Computed values

When interfacial Mg at coincident Mo(110)/3C-SiC(111) (Si-terminated) (substitutional solute on the Mo sublattice at 1.0 Å from the interfacial plane, 0.84 nm² per solute, 6:5 supercell matching, rotation 19.5°, in-plane strain in SiC of 2.3% and 0.2%) is calculated with r2SCAN meta-GGA (remark: not checked against measurements; an idealized interface, with no sites tried inside the SiC), the energy change on moving the solute from a substitutional site in bulk Mo to the segregation site is -0.53 eV.

We ran BEEF-vdW on rev-vdW-DF2 geometries on an ordered monolayer of the carboxylic acid C12H25NO2 (R-COOH → RCOO* + ½ H2, R = 11-aminoundecyl) on adsorbate-free Ta(110) surface (areal density 3.72 nm⁻², 2-molecule supercell) (remark: not checked against measurements) and found that its work function of the surface without the monolayer is 5.01 eV.

We ran PBEsol on r2SCAN geometries on dissolved Zr in tungsten mononitride (space group #221) (element-rich limits at μ$_{i}$ = μ$_{i}$(pure element) or where a vacancy formation energy reaches zero, other compounds neglected) (remark: not checked against measurements; this route is in doubt) and found that its equilibrium interstitial diffusion activation energy Q in the W-rich limit, measured from its lowest-energy site is 6.56 eV and its equilibrium interstitial diffusion activation energy Q in the N-rich limit, measured from its lowest-energy site is 6.75 eV.

We ran B3LYP-D4/C-PCM on the second intermediate of the Si(NHSiH$_{3}$)(NH$_{2}$)$_{2}$–NH$_{2}$ cluster (modelling silicon nitride) during acid hydrolysis of its Si–N bond with H$_{3}$O⁺ in water (3 further explicit waters, etchant at 1 mol/L, associative path; at this point: adduct) and found that its silicon–oxygen distance in the new bond is 1.946 Å.

We ran RPBE on Cu self-diffusion along the coincidence interface of Cu(111) with Ti-terminated TiN(111) (near-coincidence 4:3 cell, rotated through 30°, TiN layer under -2.4% and -2.4% in-plane strain) (remark: the same calculation in r2SCAN missed its lab check; an idealized interface) and found that its Cu vacancy migration energy along [$\bar{1}$01] is 0.30 eV, its Cu vacancy migration energy along [1$\bar{2}$1] is 0.30 eV, its diffusion barrier of the Cu self-interstitial along [$\bar{1}$01] is 0.05 eV and its diffusion barrier of the Cu self-interstitial along [1$\bar{2}$1] is 0.05 eV.

When interstitial H near the interface of SiO$_{2}$ on the polar faces of 4H-SiC (3.1 Å into the amorphous SiO2 from interface 2, the C face, (000-1), of 4H-SiC against SiO2, bonded to 1 O at charge +1, bonded to 1 O at charge -1, Fermi level at the VBM of 4H-SiC, against H2 molecules) is calculated with HISS (remark: one site in one model; its rebonding leaves an atom further out short of a bond; not checked against measurements), the defect formation energy E$_{f}$ for q = +1 is -1.70 eV.

We ran HSE06 on r2SCAN+rVV10 geometries on layered hexagonal (held flat) GaN with Mg on 8.33% of the cation sites and Hf on 8.33% of the cation sites (clamped to the wurtzite phase's (0001) plane at +2% biaxial strain, one quasi-random Ga40Mg4Hf4N48 cell) (remark: not checked against measurements) and found that its ΔE vs. wurtzite film is 351.3 meV per formula unit.

When Si-N bond breaking by acid hydrolysis (H$_{3}$O⁺ in water, Si3N4 cluster model SiF$_{3}$-NHSiH$_{3}$) (1 M etchant, 4 more waters treated explicitly, associative channel) is calculated with ωB97M-V/SMD//B3LYP-D4 (remark: this method missed its lab check; no saddle was found, so a constrained structure stands in for it; probably too high, as the hydronium must stay beside the bond), the Gibbs energy ΔG of the Si–N bond-breaking transition state TS3 at 25 °C referenced to infinitely separated reactants is 8.2 kJ/mol.

We ran r2SCAN meta-GGA on the complex formed by a silicon antisite on the carbon site and a vanadium-for-silicon substitution in 4H-carborundum (4H polytype, charge +3, Cs symmetry, local vibrational mode: the highest of 4, mainly a stretch of C-Si) (remark: may lie within the host's longitudinal optical band) and found that its harmonic vibrational frequency is 991 1/cm, its harmonic frequency with the defect's ²⁸Si replaced by ³⁰Si is 983 1/cm and its harmonic vibrational frequency with carbon-13 substituted for carbon-12 at a neighbouring site 1.76 Å from the defect's silicon atom is 969 1/cm.

When Li on Zn's site next to N on O's site in wurtzite ZnO (space group P63mc) (charge -1, spin 1/2, about C3v symmetry, nucleus: O with 4 Zn at 1.96 to 2.02 Å, 3.07 Å from the atom with the most spin, mean of 3 alike) is calculated with HSE06 hybrid DFT, the ¹⁷O isotropic hyperfine coupling constant is -12.0 MHz, the ¹⁷O anisotropic HFCC A$_{aniso}$ (A∥ = A$_{iso}$ + 2A_aniso) is -4.01 MHz, the oxygen-17 quadrupole coupling constant (QCC) is 0.42 MHz, the asymmetry parameter of the electric-field-gradient (EFG) tensor is 0.02, the spin density integrated over the atom's Voronoi cell is 0.021 electrons and the integrated s spin density inside the atomic PAW sphere is 0.002 electrons.

We ran r2SCAN meta-GGA on an added In atom in a-Zn$_{2}$SiO$_{4}$ (net charge +3, Fermi energy at midgap, cell average over ground-state sites) (remark: not checked against measurements; a learned potential made the glass) and found that its E$_{sol}$ (ref. bulk In) is -0.98 eV and its incorporation energy relative to an isolated In atom is -3.38 eV.

When a chromium-for-silicon substitution (Cr$_\text{Si}$) in trimolybdenum silicide (space group #223) is calculated with optB86b-vdW on r2SCAN geometries, the atomic magnetic moment of chromium is 1.28 Bohr magnetons.

We ran binary-encounter-Bethe (BEB) theory on G0W0 levels//ωB97X-D3(BJ) on gaseous PEt (name: ethylphosphorus) (remark: not checked against measurements) and found that its total cross section for ionization by electron impact at 70 eV is 9.98 Å², its total cross section for ionization by electron impact at 100 eV is 9.43 Å², its total cross section for ionization by electron impact at 200 eV is 7.16 Å², its total cross section for ionization by electron impact at 500 eV is 4.05 Å² and its total cross section for ionization by electron impact at 1000 eV is 2.42 Å².

When the gold–gallium complex (Au$_\text{Si}$–Ga$_\text{Si}$) in c-elemental silicon (+1 charge state, S = 1/2, symmetry close to Cs) is calculated with r2SCAN on HSE06 geometries, the total gold spin population is 0.15 electrons, the total gallium spin population is 0.01 electrons and the total silicon spin population is 0.84 electrons.

We ran HISS on a Si dangling bond (backed by three N) with added Cl near the interface of Si3N4 on the polar faces of Al0.25Ga0.75N (1.0 Å into the amorphous Si3N4 from interface 2, the N face, (000-1), of Al0.25Ga0.75N against Si3N4) (remark: one site in one model; shallow levels aren't counted; a lower structure may be missing) and found that its charge state stable throughout the band gap of Al$_{0.25}$Ga$_{0.75}$N is 0.00 e.

When InGaZnO4 (R3m) with La on 11.1% of the Zn sites (1.4×10²¹ cm⁻³) (crystal with Ga and Zn in separate layers, periodic array of neutral dopants, at the undoped r2SCAN lattice, no spin-orbit coupling) is calculated with TASK on r2SCAN geometries (remark: the same calculation in HSE06 missed its lab check), the calculated host band gap change from the same number of free electrons alone (jellium countercharge, no dopant atoms) is -0.034 eV, the optical bandgap increase of the undoped host with as many excess electrons in a homogeneous neutralizing background is 1.243 eV, the optical mass of the pristine host at the same free-electron density with compensating jellium is 0.473 m0 and the intraband plasma frequency of the pure host at equal electron doping with a homogeneous neutralizing background is 1.99 eV.

We ran r2SCAN meta-GGA on an O atom (bonded to 1 In and 3 Zn; 3.30 Å from the defect) at interstitial H (charge -1; as a hydroxyl; nearest metals Zn at 2.5 Å, In at 2.5 Å, Zn at 2.5 Å, In at 2.6 Å and Zn at 2.6 Å) in amorphous InGaZnO4 (cooled at 3 K/ps) (remark: not checked against measurements; a learned potential made the glass; it may ionize in a larger cell; metals trap two of the electrons, and in HSE06 such forms are almost never as stable as charge +1; includes a lasting rearrangement of the glass; without the cell's charged background, about 0.2 eV higher per unit of positive charge; with the core hole its sign may differ) and found that its initial-state chemical shift of the O 1s binding energy from its mean in the defect-free film is -0.21 eV and its initial-state chemical shift of the O 1s XPS binding energy from the same atom's defect-free value is 0.04 eV.

We ran r2SCAN ΔSCF on r2SCAN+rVV10 geometries on a surface Ti atom (bonded to 5 N, and to S of the adsorbate; level with the adsorbate-free surface's top heavy atom; one of 2 alike) beside the adsorbed product of the step H2S → SH* + H* (H2S dissociates at a bond to H) on clean TiN(100) (at a coverage of 0.86/nm²) (remark: its lab check passed, but had no case like this; its calibration, in a metal, may not carry over; the product may have lower forms) and found that its Ti 2p3/2 core-level binding energy relative to E$_{F}$ (calibrated against one experimental peak) is 455.04 eV.

We ran HSE06 hybrid DFT on Tc on C's site in C (space group Fd-3m) (charge +1, spin 1, about Td symmetry, nucleus: C with 3 C at 1.51 Å and 1 Tc at 1.84 Å, 1.84 Å from the atom with the most spin, mean of 4 alike) and found that its A$_{iso}$(¹³C) is -14.3 MHz, its anisotropic ¹³C HFC A$_{aniso}$ (A∥ = A$_{iso}$ + 2A_aniso) is -0.18 MHz, its spin density integrated over the atom's Voronoi cell is 0.015 electrons, its integrated s spin density inside the atomic PAW sphere is -0.005 electrons and its net p-electron spin within the atom's projector augmented-wave sphere is -0.025 electrons.

We ran r2SCAN+rVV10 on rev-vdW-DF2 geometries on an ordered monolayer of the phosphonic acid C10H6F17O3P (R-PO(OH)2 → RPO3H* + H*, R = 1H,1H,2H,2H-perfluorodecyl, H* on a surface anion) on bare (1$\bar{1}$02) surface of α-Al$_{2}$O$_{3}$ (areal density 2.05 nm⁻², 1-molecule supercell) (remark: this kind of calculation missed its lab check; such changes were mostly too negative) and found that its work function shift relative to the uncoated surface, from the vacuum potential step in the absence of band bending is 0.65 eV.

When near-interfacial O_i defect in an a-Al$_{2}$O$_{3}$/a-InGaZnO$_{4}$ stack (1.5 Å inside amorphous InGaZnO$_{4}$ from interface 2, 1×Al + 1×O bonding in charge state 0, 1×Al + 2×In in charge state -2) is calculated with HSE06 hybrid DFT (remark: one site in one model; includes a wider rearrangement of the stack; not converged with the cell's size; this method missed its lab check), the (0/-2) charge transition level above the a-InGaZnO$_{4}$ VBM is 1.45 eV, the thermodynamic transition level (0/-2), energy below the conduction band minimum of amorphous InGaZnO$_{4}$ is 1.18 eV, the (0/-2) charge transition level above the a-Al$_{2}$O$_{3}$ VBM is 1.33 eV and the thermodynamic transition level (0/-2), energy below the conduction band minimum of amorphous Al$_{2}$O$_{3}$ is 4.11 eV.

We ran ωB97M-V/SMD//B3LYP-D4 with 12 explicit outer waters on the protolytic equilibrium [B(C$_{6}$H$_{6}$O$_{7}$)(OH)(H$_{2}$O)] ⇌ H⁺ + [B(C$_{6}$H$_{5}$O$_{7}$)(OH)]⁻ + H$_{2}$O in aqueous medium (ligand, in any protonation state: citrate) (remark: this method missed its lab check; the method's mean absolute error on like measurements is 1.6 log units) and found that its pKa value at 25 °C is 2.1 and its standard reaction free energy ΔG° at 25 °C is 12.0 kJ/mol.

When Sc on Mo's site in 3R-MoS2 (space group R3m) is calculated with HSE06 hybrid DFT (remark: less sure for a partly filled d or f shell; not checked against measurements), the (2-/-) CTL above the VBM is 0.70 eV and the (2-/-) CTL below the CBM is 0.60 eV.

We ran G₀W₀@r2SCAN + r2SCAN relaxation energies on interstitial As in ZrSiO4 (space group I41/amd) (remark: a lower state may be missing; the host's gap may be too narrow; not converged with the cell's size; not checked against measurements) and found that its (-/+) CTL above the VBM is 4.36 eV and its (3-/-) CTL above the VBM is 5.45 eV.